formula  symmetry  theory  result
orthorhombic La<sub>3</sub>PdN  #62  r²SCAN  plasma frequency 2.35 eV; rms Fermi velocity 2.44 ×10⁵ m/s; resistivity times mean free path 23.2 ×10⁻¹⁶ Ω m²; lowest plasma frequency 2.12 eV; highest plasma frequency 2.49 eV; resistivity times mean free path along best axis 21.1 ×10⁻¹⁶ Ω m²
HoCu3Mn4O12  Im-3  r²SCAN+U  plasma frequency 2.04 eV; rms Fermi velocity 3.35 ×10⁵ m/s; resistivity times mean free path 41.8 ×10⁻¹⁶ Ω m²; spin polarisation of current 100 %
Zr<sub>3</sub>SnC<sub>2</sub> MAX phase  -  r²SCAN  plasma frequency 4.27 eV; rms Fermi velocity 6.27 ×10⁵ m/s; resistivity times mean free path 18.5 ×10⁻¹⁶ Ω m²; lowest plasma frequency 3.57 eV; highest plasma frequency 4.59 eV; resistivity times mean free path along best axis 16.7 ×10⁻¹⁶ Ω m²
tetragonal Sr<sub>2</sub>MgAu<sub>3</sub>Ge<sub>4</sub>  #115  r²SCAN  plasma frequency 4.12 eV; rms Fermi velocity 6.27 ×10⁵ m/s; resistivity times mean free path 20.4 ×10⁻¹⁶ Ω m²; lowest plasma frequency 2.93 eV; highest plasma frequency 4.61 eV; resistivity times mean free path along best axis 16.4 ×10⁻¹⁶ Ω m²
tetragonal La<sub>2</sub>Ni<sub>3</sub>Sb<sub>4</sub>  #115  r²SCAN  plasma frequency 3.47 eV; rms Fermi velocity 4.94 ×10⁵ m/s; resistivity times mean free path 21.5 ×10⁻¹⁶ Ω m²; lowest plasma frequency 3.04 eV; highest plasma frequency 3.66 eV; resistivity times mean free path along best axis 19.3 ×10⁻¹⁶ Ω m²
Yb2SnGe2  P4/mbm  r²SCAN  plasma frequency 2.86 eV; rms Fermi velocity 3.19 ×10⁵ m/s; resistivity times mean free path 20.6 ×10⁻¹⁶ Ω m²; lowest plasma frequency 2.44 eV; highest plasma frequency 3.05 eV; resistivity times mean free path along best axis 19.1 ×10⁻¹⁶ Ω m²
orthorhombic La<sub>3</sub>Pd<sub>5</sub>Ge  #74  r²SCAN  plasma frequency 2.34 eV; rms Fermi velocity 3.17 ×10⁵ m/s; resistivity times mean free path 31.7 ×10⁻¹⁶ Ω m²; lowest plasma frequency 2.00 eV; highest plasma frequency 2.71 eV; resistivity times mean free path along best axis 25.2 ×10⁻¹⁶ Ω m²
monoclinic Mg<sub>5</sub>Ag<sub>2</sub>Ga<sub>12</sub>  #12  r²SCAN  plasma frequency 4.86 eV; rms Fermi velocity 7.40 ×10⁵ m/s; resistivity times mean free path 16.3 ×10⁻¹⁶ Ω m²; lowest plasma frequency 4.51 eV; highest plasma frequency 5.11 eV; resistivity times mean free path along best axis 15.0 ×10⁻¹⁶ Ω m²
tetragonal TiTaPd  #129  r²SCAN  plasma frequency 4.30 eV; rms Fermi velocity 4.03 ×10⁵ m/s; resistivity times mean free path 11.8 ×10⁻¹⁶ Ω m²; lowest plasma frequency 3.76 eV; highest plasma frequency 4.54 eV; resistivity times mean free path along best axis 10.6 ×10⁻¹⁶ Ω m²
rhombohedral MgZrAs<sub>2</sub>  #166  r²SCAN  plasma frequency 2.63 eV; rms Fermi velocity 5.80 ×10⁵ m/s; resistivity times mean free path 42.2 ×10⁻¹⁶ Ω m²; lowest plasma frequency 2.35 eV; highest plasma frequency 2.75 eV; resistivity times mean free path along best axis 39.0 ×10⁻¹⁶ Ω m²
CeS2  Pnma  r²SCAN  plasma frequency 0.26 eV; rms Fermi velocity 1.52 ×10⁵ m/s; lowest plasma frequency 0.18 eV; highest plasma frequency 0.33 eV; resistivity times mean free path along best axis 956 ×10⁻¹⁶ Ω m²; spin polarisation of current 100 %
tetragonal ScAu<sub>2</sub>Zn  #123  r²SCAN  plasma frequency 6.06 eV; rms Fermi velocity 7.77 ×10⁵ m/s; resistivity times mean free path 11.1 ×10⁻¹⁶ Ω m²; lowest plasma frequency 5.28 eV; highest plasma frequency 6.41 eV; resistivity times mean free path along best axis 10.5 ×10⁻¹⁶ Ω m²